Simulation summary

We ran r2SCAN on Ti3Nb7B20 (Pmmm) and found that its density is 6.20 g/cm³, its energy above competing phases is 0 meV/atom, its cohesive energy is 6.97 eV/atom and its states at Fermi level is 0.26 per eV per atom.
When La3Ga5O12 (Ia-3d) is calculated with r2SCAN, the bulk modulus is 161 GPa.
When W4CoSi (P4/nbm) is calculated with r2SCAN, the net magnetic moment is 0.0 μB/atom.
When Mg3SbN (Pm-3m) is calculated with r2SCAN, the volume is 16 Å³/atom.
We ran r2SCAN on Ni2GeSb (Pmma) and found that its shear modulus is 55 GPa and its Young's modulus is 147 GPa.
When Zr8Pb3C7 (P-3m1) is calculated with r2SCAN, the density is 8.09 g/cm³, the energy above competing phases is 32 meV/atom, the cohesive energy is 6.78 eV/atom and the states at Fermi level is 0.28 per eV per atom.
We ran r2SCAN on quadruple perovskite GdCu3Mn4O12 (remark: the magnetic order is undecided) and found that its largest atomic moment is 6.91 μB, its magnetisation is 0.18 T, its size of the spin polarisation at Fermi level is 100 % and its lead of parallel spins over the best other order is -76 meV per magnetic atom.
When TlAl7Cr7HfSb8O48 (C2) is calculated with r2SCAN+U, the formation energy is -2.2 eV/atom.